{"compound": "the aqueous cleavage of the Ge-O bond of Ge(OH)3-OSiH3 (a cluster model of SiGe's oxide) by H3PO4", "system": "1 further explicit water, etchant at 1 mol/L, associative path", "method": "ωB97M-V/SMD//B3LYP-D4", "remark": "this method missed its lab check", "electronic energy of the post-reaction complex with respect to the separated reactants [kJ mol⁻¹]": -46.2}
{"compound": "aqueous cleavage of the Si-O bond of Si(OH)3-OB(OH)3⁻ (a cluster model of borosilicate glass) by HF with H3PO4", "system": "3 further explicit waters, etchant at 1 mol/L, its parts already together, associative path", "method": "ωB97M-V/SMD//B3LYP-D4", "remark": "this method missed its lab check", "electronic energy of the post-reaction complex with respect to the separated reactants [kJ mol⁻¹]": -106.2}